DFT results

- BaMg2Te2S (No. 44): HSE V/N 30 Å3/atom